{"formula": "F6LuRh", "sg": "R-3, no. 148", "xc": "hybrid DFT (HSE06)", "remark": "doubtful: it relaxed to a cell whose proportions differ from the given one's by over 8%", "formation energy [eV/atom]": -3.0}
{"formula": "TiAg2", "sg": "P4/nmm", "xc": "vdW-DF-C09", "formation energy [eV/atom]": 0.0}
{"formula": "Ge3Lu4S4Si", "sg": "I-42m, no. 121", "xc": "optB86b-vdW", "remark": "doubtful: it includes the strain energy of another functional's geometry", "formation energy [eV/atom]": -1.4}
{"formula": "iridium diboride", "sg": "Pmmn, no. 59", "xc": "DFT-LDA", "formation energy [eV/atom]": -0.2}
{"formula": "As3Sc4Te", "sg": "Cmmm, no. 65", "xc": "r2SCAN+SOC", "formation energy [eV/atom]": -1.6}
{"formula": "AuPdTi4", "sg": "Cmmm, no. 65", "xc": "DFT-LDA", "remark": "doubtful: it includes the strain energy of another functional's geometry", "formation energy [eV/atom]": -0.4}
{"formula": "ordered Ba0.5Ca0.5S", "sg": "P6_3/mmc, no. 194", "xc": "DFT-LDA", "formation energy [eV/atom]": -2.4}
{"formula": "BrF2IO2Sn4", "sg": "Cmm2, no. 35", "xc": "DFT (r2SCAN)", "formation energy [eV/atom]": -1.5}
{"formula": "TaGa2Al", "sg": "I4/mmm", "xc": "hybrid DFT (HSE06)", "formation energy [eV/atom]": -0.3}
{"formula": "Br5ClGaLuRb2", "sg": "P1, no. 1", "xc": "DFT (r2SCAN)", "formation energy [eV/atom]": -1.9}
{"formula": "AsBN4Si", "sg": "R3, no. 146", "xc": "RPA@r2SCAN", "formation energy [eV/atom]": -0.5}
{"formula": "C7Ge3Si4", "sg": "R3m, no. 160", "xc": "vdW-DF3-opt2", "formation energy [eV/atom]": 0.0}
{"formula": "CaMg2Se3", "sg": "Immm, no. 71", "xc": "PET-MAD-S 1.6 (machine-learned potential)", "formation energy [eV/atom]": -1.7}
{"formula": "LaNiSr2", "sg": "P4mm, no. 99", "xc": "vdW-DF-cx", "formation energy [eV/atom]": 0.0}
{"formula": "CoGe2IrLu", "sg": "I-4m2, no. 119", "xc": "PET-OMat-S (machine-learned potential)", "formation energy [eV/atom]": -0.6}
{"formula": "Al2In2P3Sb", "sg": "R3m, no. 160", "xc": "mBEEF", "formation energy [eV/atom]": -0.4}
{"formula": "HfGeO4", "sg": "P21212", "xc": "DFT (PBEsol)", "formation energy [eV/atom]": -2.6}
{"formula": "CaMg4Si2Sn2Sr", "sg": "Amm2, no. 38", "xc": "BEEF-vdW", "formation energy [eV/atom]": -0.3}
{"formula": "AlInLa", "sg": "P6_3/mmc, no. 194", "xc": "optPBE-vdW", "formation energy [eV/atom]": -0.5}
{"formula": "CrIrTe", "sg": "Cmcm, no. 63", "xc": "vdW-DF2", "formation energy [eV/atom]": -0.2}
{"formula": "CNSb2Ti4", "sg": "P-3m1, no. 164", "xc": "PET-OMAD-S (machine-learned potential)", "formation energy [eV/atom]": -1.0}
{"formula": "Ge2ScZr3", "sg": "P-4m2, no. 115", "xc": "AM05", "formation energy [eV/atom]": -0.7}
{"formula": "BrClCuLi4N", "sg": "Imm2, no. 44", "xc": "r2SCAN+D3(BJ)", "formation energy [eV/atom]": -1.2}
{"formula": "BCuMgRh2", "sg": "P4/mmm, no. 123", "xc": "hybrid DFT (HSE06)", "formation energy [eV/atom]": -0.5}